Calculated properties

1. monoclinic Cd1 Pb1 S4 Sn2 in C2/m, No. 12, -0.75% isotropic strain within the (100) plane: DFT (PBEsol) (remark: doubtful: the gap is so narrow that the bands may be inverted) direction-averaged hole mass mh (harmonic mean) 0.231 m_e
2. I6 Pb1 Sn1, two-dimensional (2D) nanosheet: GLLB-SC average electron effective mass 1.23 m_e
3. monoclinic S8 Sn3 Zr1 in C2/m, No. 12: r2SCAN+rVV10 average electron effective mass 0.55 m_e
4. rhombohedral Li2 Mn1 O8 Ta3 in R3m, No. 160, +2% uniaxial strain parallel to [0001]: DFT (PBEsol) total magnetic moment per atom 0.32 μB/atom
5. rhombohedral Hf1 P2 Sr1 in R-3m, No. 166: SevenNet-l3i5 (machine-learned potential) enthalpy of formation -1.16 eV/atom
6. trigonal C3 Si2 Sn1 in P3m1, No. 156: DFT (PBE) average volume per atom 12.4 Å3/atom
7. Pt1 S2, two-dimensional (2D) nanosheet, +4.8% in-plane biaxial strain: DFT-LDA (remark: without LO-TO splitting) highest Γ-point phonon frequency 323 cm^-1
8. wurtzite SiGe in P6_3mc, No. 186, -2.4% isotropic strain within the (11-20) plane: DFT (PBEsol) strain energy Es 14.79 meV per atom, ⟨σ∥⟩ (tension positive) -4.662 GPa
9. hexagonal Hf1 N2 Nb1 in P-6m2, No. 187: DFT (PBEsol) average volume per atom 10.9 Å3/atom
10. orthorhombic Pb2 S1 Se1 in Pmm2, No. 25: PW91 (remark: doubtful) direction-averaged hole mass mh (harmonic mean) 0.130 m_e
11. K2Nb4Cr2O13 in C2/m: PBE+U enthalpy of formation -2.75 eV/atom
12. orthorhombic Ag2 Cu4 Ga1 Sn1 in Amm2, No. 38, +1% isotropic strain within the (010) plane: r2SCAN+rVV10 electronic density of states near the Fermi level (within about 0.2 eV) 0.257 states/eV per atom